Calculated properties

At the DFT-HSE06 level, Sn3AsTe2 (C2/m, monoclinic) shows a computed VBM–CBM gap of 0.00 eV.
According to DFT-r2SCAN, a neutral Al vacancy in TaCuAl2 (P4/mmm) (32-atom cell, from the pure elements) has a formation energy of 2.55 eV.
At the DFT-HSE06 level, the (11-20) surface plane of CdCN2 (cadmium cyanamide) (R-3m, rhombohedral) (15.9 Å film) shows a computed minimum direct energy gap of 3.355 eV.
At the MACE-MPA-0 (machine-learned potential) level, Hf3VTe8 (R-3m) (remark: doubtful: it includes the strain energy of another functional's geometry) shows a heat of formation of -0.70 eV per atom.